DFT results

## bare Pt(111), inhibitor layer of butanethiol (bound by BuSH → C4H9S* + ½ H2), 1.67 nm² cell
RPBE//r²SCAN+rVV10 results
remark: r2SCAN+rVV10 missed its lab check on layers' densities and losses
stepwise reaction energy per added molecule for a coverage increase from 0 to 0.6 molecules/nm²: -0.56 eV
stepwise reaction energy per added molecule for a coverage increase from 0.6 to 1.2 molecules/nm²: -0.53 eV
stepwise reaction energy per added molecule for a coverage increase from 1.2 to 1.8 molecules/nm²: -0.36 eV
stepwise reaction energy per added molecule for a coverage increase from 1.8 to 2.4 molecules/nm²: -0.41 eV
stepwise reaction energy per added molecule for a coverage increase from 2.4 to 3.6 molecules/nm²: -0.12 eV
stepwise reaction energy per added molecule for a coverage increase from 3.6 to 4.2 molecules/nm²: 0.30 eV